Simulation summary

A Ga atom (bonded to 6 O at 1.95 to 2.07 Å) in a-Ga2O3 (defect-free, quenched sample 7) was studied in r2SCAN meta-GGA (remark: such values missed their lab check; a learned potential made the glass), where its ⁷¹Ga QCC (C_Q) equals -6.2 MHz and its η (EFG) equals 0.54.
Within LAK on r2SCAN geometries, a Ga atom (with a share of the trapped electrons; neighbours O at 1.85, 1.89 and 2.00 Å; nearest metal Ga at 2.56 Å; 1.57 Å from the defect) at an O vacancy (charge 0; the missing O was bonded to 1 In, 2 Ga and 1 Zn; nearest metals Ga at 1.6 Å, Ga at 1.6 Å, In at 2.2 Å, Zn at 2.4 Å and In at 3.7 Å) in a-In–Ga–Zn–O with cation ratio In:Ga:Zn = 2:1:1 (remark: such values missed their lab check; a learned potential made the glass) is found to have a ⁷¹Ga QCC (C_Q) of -20.5 MHz and a η (EFG) of 0.81.
Within LAK on r2SCAN geometries, a Ga atom (bonded to 5 O; to 4 O without the defect; 3.47 Å from the defect) at interstitial H (charge -1; as a hydroxyl; nearest metals Zn at 2.4 Å, Ga at 2.4 Å, Ga at 2.4 Å, Zn at 2.5 Å and Ga at 2.6 Å) in a-GaZnO (Ga:Zn = 2:1) (remark: such values missed their lab check; a learned potential made the glass; metals trap two of the electrons; includes a lasting rearrangement of the glass) is found to have a ⁷¹Ga QCC (C_Q) of 13.3 MHz.
A Ga atom (bonded to 4 O; 3.82 Å from the defect) at an O vacancy with one H 4.0 Å away (charge +1; as H on metal; the missing O was bonded to 3 Ga; the metals nearest to the vacant site are Ga at 1.7 Å, Ga at 2.1 Å, Ga at 2.4 Å, Ga at 3.0 Å and Ga at 3.4 Å) in amorphous Ga-Zn oxide (Ga:Zn = 5:1) was studied in HSE06 on r2SCAN geometries (remark: such values missed their lab check; a learned potential made the glass; includes a lasting rearrangement of the glass), where its ⁷¹Ga QCC (C_Q) equals -17.5 MHz.
A Ga atom (bonded to 5 O; 3.65 Å from the defect) at interstitial H (charge -1; as a hydroxyl; nearest metals Ga at 2.4 Å, Ga at 2.5 Å, In at 2.5 Å, Ga at 3.3 Å and Ga at 3.5 Å) in a-In–Ga–Zn–O with cation ratio In:Ga:Zn = 1:4:1 was studied in r2SCAN meta-GGA (remark: such values missed their lab check; a learned potential made the glass; the structure isn't a minimum in HSE06; metals trap two of the electrons, and in HSE06 such forms are almost never as stable as charge +1; includes a lasting rearrangement of the glass), where its ⁷¹Ga QCC (C_Q) equals 14.6 MHz and its η (EFG) equals 0.33.
Within r2SCAN meta-GGA, a Ga atom (bonded to 5 O; 3.93 Å from the defect) at an O vacancy holding one H (charge +1; as H on metal; the missing O was bonded to 2 In and 2 Ga; nearest metals Ga at 1.8 Å, Ga at 2.1 Å, In at 2.5 Å, In at 2.6 Å and In at 3.6 Å) in a-In–Ga–Zn–O with cation ratio In:Ga:Zn = 3:2:1 (remark: such values missed their lab check; a learned potential made the glass) is found to have a ⁷¹Ga QCC (C_Q) of -6.5 MHz and a η (EFG) of 0.19.
A Ga atom (bonded to 4 O; 3.50 Å from the defect) at an O vacancy holding two H (charge +2; as one H on metal and a hydroxyl; the missing O was bonded to 2 In and 2 Ga; nearest metals Ga at 1.9 Å, In at 2.2 Å, In at 2.3 Å, Ga at 3.3 Å and Ga at 3.5 Å) in a-InGaO (In:Ga = 2:1) was studied in HSE06 on r2SCAN geometries (remark: such values missed their lab check; a learned potential made the glass), where its ⁷¹Ga QCC (C_Q) equals -13.7 MHz.
A Ga atom (with a share of the trapped electrons; neighbours O at 1.91, 1.93 and 1.96 Å; nearest metal Zn at 2.55 Å; 1.65 Å from the defect) at an O vacancy with one H 2.5 Å away (charge -1; as H on metal; the missing O was bonded to 1 Ga and 2 Zn; the metals nearest to the vacant site are Zn at 1.3 Å, Ga at 1.7 Å, Ga at 2.8 Å, Zn at 2.9 Å and Zn at 3.4 Å) in a-In–Ga–Zn–O with cation ratio In:Ga:Zn = 1:3:6 was studied in r2SCAN meta-GGA (remark: such values missed their lab check; a learned potential made the glass; metals trap two of the electrons, and in HSE06 such forms are almost never as stable as charge +1), where its ⁷¹Ga QCC (C_Q) equals -25.4 MHz and its η (EFG) equals 0.31.
Within r2SCAN meta-GGA, a Ga atom (bonded to 5 O; 3.04 Å from the defect) at interstitial H (charge -1; as H on metal; nearest metals Ga at 1.7 Å, In at 1.9 Å, Ga at 3.0 Å, Ga at 3.3 Å and In at 3.3 Å) in a-InGaO (In:Ga = 1:2) (remark: such values missed their lab check; a learned potential made the glass; usually not the lowest form at this charge) is found to have a ⁷¹Ga QCC (C_Q) of 15.5 MHz and a η (EFG) of 0.53.
A Ga atom (bonded to 5 O at 1.85 to 2.03 Å) (the higher in coupling of 2 such) in amorphous InGaZnO4 cooled from the melt at 3 K/ps (defect-free, quenched sample 6) was studied in HSE06 on r2SCAN geometries (remark: such values missed their lab check; a learned potential made the glass; the sign means little, as η is near 1), where its ⁷¹Ga QCC (C_Q) equals -16.8 MHz.
A Ga atom (bonded to 4 O; 2.71 Å from the defect) at an O vacancy (charge +2; the missing O was bonded to 1 In and 2 Ga; nearest metals Ga at 2.2 Å, In at 2.3 Å, Ga at 2.7 Å, Ga at 2.9 Å and Ga at 3.3 Å) in a-InGaO (In:Ga = 1:5) was studied in r2SCAN meta-GGA (remark: such values missed their lab check; a learned potential made the glass), where its ⁷¹Ga QCC (C_Q) equals 20.3 MHz and its η (EFG) equals 0.19.
Within HSE06 on r2SCAN geometries, a Ga atom (bonded to 4 O; 3.10 Å from the defect) at interstitial H (charge +1; as a hydroxyl; nearest metals Zn at 2.4 Å, Zn at 2.6 Å, Zn at 3.1 Å, Ga at 3.1 Å and Zn at 3.1 Å) in amorphous Ga-Zn oxide (Ga:Zn = 1:5) (remark: such values missed their lab check; a learned potential made the glass) is found to have a ⁷¹Ga QCC (C_Q) of 17.4 MHz.
Within r2SCAN meta-GGA, a Ga atom (bonded to 4 O at 1.80 to 1.88 Å) (the 2nd highest in coupling of 3 such) in a-GaZnO (Ga:Zn = 1:2) (defect-free, quenched sample 4) (remark: such values missed their lab check; a learned potential made the glass) is found to have a ⁷¹Ga QCC (C_Q) of 14.6 MHz and a η (EFG) of 0.69.
A Ga atom (bonded to 5 O at 1.81 to 2.02 Å) in a-In–Ga–Zn–O with cation ratio In:Ga:Zn = 2:3:1 (defect-free, quenched sample 3) was studied in r2SCAN meta-GGA (remark: such values missed their lab check; a learned potential made the glass), where its ⁷¹Ga QCC (C_Q) equals -12.1 MHz and its η (EFG) equals 0.62.
Within HSE06 on r2SCAN geometries, a Ga atom (with a share of the trapped electrons; neighbours O at 1.91, 1.92 and 1.93 Å; nearest metal Ga at 2.57 Å; 1.44 Å from the defect) at an O vacancy (charge 0; the missing O was bonded to 1 In and 2 Ga; nearest metals Ga at 1.4 Å, Ga at 1.5 Å, In at 3.3 Å, In at 3.4 Å and Ga at 3.5 Å) in a-In–Ga–Zn–O with cation ratio In:Ga:Zn = 1:2:1 (remark: such values missed their lab check; a learned potential made the glass; includes a lasting rearrangement of the glass) is found to have a ⁷¹Ga QCC (C_Q) of 25.6 MHz and a η (EFG) of 0.81.
Within HSE06 on r2SCAN geometries, a Ga atom (bonded to 5 O at 1.83 to 2.09 Å) in a-In–Ga–Zn–O with cation ratio In:Ga:Zn = 2:1:2 (defect-free, quenched sample 7) (remark: such values missed their lab check; a learned potential made the glass) is found to have a ⁷¹Ga QCC (C_Q) of -19.4 MHz.
Within HSE06 on r2SCAN geometries, a Ga atom (bonded to 4 O; to 5 O without the defect; 2.83 Å from the defect) at an O vacancy holding one H (charge +1; as H on metal; the missing O was bonded to 1 In and 2 Ga; nearest metals Ga at 1.6 Å, In at 2.2 Å, Ga at 2.8 Å, In at 3.4 Å and Ga at 3.6 Å) in a-InGaO (In:Ga = 1:1) (remark: such values missed their lab check; a learned potential made the glass; includes a lasting rearrangement of the glass) is found to have a ⁷¹Ga QCC (C_Q) of 11.6 MHz.
A Ga atom (bonded to 4 O; 3.30 Å from the defect) at an O vacancy (charge +2; the missing O was bonded to 3 Ga; nearest metals Ga at 1.9 Å, Ga at 2.1 Å, Ga at 2.4 Å, Ga at 3.3 Å and Ga at 3.3 Å) in a-In–Ga–Zn–O with cation ratio In:Ga:Zn = 1:3:2 was studied in HSE06 on r2SCAN geometries (remark: such values missed their lab check; a learned potential made the glass; includes a lasting rearrangement of the glass; the sign means little, as η is near 1), where its ⁷¹Ga QCC (C_Q) equals -22.5 MHz.
Within LAK on r2SCAN geometries, a Ga atom (bonded to 4 O and 1 H; to 5 O without the defect; 1.74 Å from the defect) at an O vacancy holding one H (charge -1; as H on metal; the missing O was bonded to 2 Ga and 2 Zn; nearest metals Zn at 1.3 Å, Ga at 1.9 Å, Ga at 2.4 Å, Zn at 2.5 Å and Zn at 2.9 Å) in a-In–Ga–Zn–O with cation ratio In:Ga:Zn = 1:1:4 (remark: such values missed their lab check; a learned potential made the glass; metals trap two of the electrons, and in HSE06 such forms are almost never as stable as charge +1) is found to have a ⁷¹Ga QCC (C_Q) of -8.4 MHz.
A Ga atom (bonded to 4 O; 3.14 Å from the defect) at interstitial H (charge -1; as H on metal; nearest metals Zn at 1.7 Å, Zn at 1.7 Å, Ga at 3.1 Å, Ga at 3.2 Å and Ga at 3.4 Å) in a-GaZnO (Ga:Zn = 1:1) was studied in r2SCAN meta-GGA (remark: such values missed their lab check; a learned potential made the glass; usually not the lowest form at this charge), where its ⁷¹Ga QCC (C_Q) equals 18.8 MHz and its η (EFG) equals 0.45.
Within HSE06 on r2SCAN geometries, a Ga atom (bonded to 4 O; 3.59 Å from the defect) at interstitial H (charge -1; as H on metal; nearest metals Ga at 1.6 Å, In at 2.2 Å, Zn at 2.6 Å, Zn at 2.7 Å and Ga at 3.6 Å) in a-In–Ga–Zn–O with cation ratio In:Ga:Zn = 1:1:2 (remark: such values missed their lab check; a learned potential made the glass; usually not the lowest form at this charge; includes a lasting rearrangement of the glass) is found to have a ⁷¹Ga QCC (C_Q) of -11.2 MHz.